DFT results

Calculations on N2H8WCl6 (Fm-3m) with r²SCAN+rVV10 yield a largest atomic magnetic moment of 1.17 μ_B and a net magnetization of 0.00 T.